First-principles data

| Formula | Symmetry | System | Theory | Remark | Result |
|---|---|---|---|---|---|
| ZrC | P63/mmc | at 5 GPa | r2SCAN meta-GGA | - | computed band gap 0.00 eV |
| InAlPSb | Pmm2 | +1.5% uniaxial strain along [100] | DFT (PBEsol) | - | longest distance from Al to its first shell of neighbours 2.635 Å; mean transverse strain -0.415 % |
| ZrO2 | P42/nmc | at 8 GPa | BLYP | doubtful | hole mass (harmonic mean over directions) 1.237 m_e |
| TaMoSe2Te2 | P-6m2 | - | LDA (VWN) | - | density of states within about 0.2 eV of the Fermi level 0.788 states/eV per atom |